Computed values

Crystal & Space group & System & Functional & Remark & Result \\
\hline
Ti4CAs2N & P-3m1 & lattice parameters set to Ti4CSb2N values & HSEsol & - & calculated E_g 0.00 eV \\
Na2ClBr & P4/mmm & - & SCAN+rVV10 & - & volume per atom 23.3 Å³ per atom \\
LaGaTeSe & Pmc21 & - & DFT-PBEsol & doubtful: the gap is so narrow that the bands may be inverted & electron effective mass m* 0.47 m_0 \\
MnGaSi (manganese gallium silicide) & I4/mmm & ε_biax = +1% in the (001) plane & DFT-PBEsol & - & lowest optical phonon frequency at Γ (imaginary shown as negative) 81.40 cm-1 \\
Al4As3Sb & Amm2 & - & DFT-PBEsol & doubtful & total (electronic + ionic) dielectric constant 12.2 \\
NbZn2Ga & P4/mmm & - & DFT-HSE06 & - & Debye temperature derived from elastic moduli 443.6 K \\
MgCu2GeTe4 & I-42m & ε_biax = +4.5% in the (001) plane, all other strains zero & PBEsol+D3(BJ) & - & strain-induced change in total energy 37.66 meV/atom; mean in-plane stress σ_∥ (positive = tensile) 4.517 GPa \\
TaO2 (tantalum oxide) & P-3m1 & - & SCAN & - & density of states N(E) averaged over approximately E_F ± 0.2 eV 0.702 states/eV per atom; average v_F 3.119 10⁵ m/s \\
zinc-blende MgSe & - & ε_biax = -2.25% in the (110) plane, all other strains zero & DFT-PBEsol & - & strain-induced change in total energy 9.510 meV/atom; mean in-plane stress σ_∥ (positive = tensile) -2.645 GPa \\
Ni4ZnAs3 (nickel zinc arsenide) & P-6m2 & - & PET-OMat-S (machine-learned potential) & - & G_VRH 34.72 GPa; Young's modulus (Voigt–Reuss–Hill average) 95.47 GPa; elastic tensor component C11 154.7 GPa; elastic tensor component C12 120.7 GPa; elastic tensor component C13 99.42 GPa; elastic tensor component C33 199.2 GPa \\
Ti4SnGeAs2Te4 & I-42m & at 1.5 GPa & r²SCAN+D3(BJ) & - & unit-cell parameter a 5.433 angstrom; lattice parameter c 16.08 angstrom; crystal density 7.297 g/cm³; mean distance to the closest neighbouring atom 2.772 angstrom; shortest Ti–neighbor distance in the first coordination shell 2.721 angstrom; maximum first-shell Ti–neighbour separation r_max 3.026 angstrom \\
Al3NAs2 & I-4m2 & under uniaxial strain of -1.5% in the [110] direction & DFT-PBEsol & - & volume per atom 17.6 Å³ per atom \\
Fr2MoOCl5 & I4mm & - & DFT-PBEsol & - & Debye temperature derived from elastic moduli 118.4 K \\
Ba2AlTaO6 (barium aluminum tantalum oxide) & Fm-3m & - & DFT (LDA) & - & calculated E_g 3.62 eV \\
NaLaS2 & R-3m & - & DFT-HSE06 & - & formation energy from the elements -2.05 eV per atom \\
alpha′-Ag3In & - & sheared by +1.12% between the [001] and [110] axes & HISS & - & lowest optical phonon frequency at Γ (imaginary shown as negative) 94.55 cm-1 \\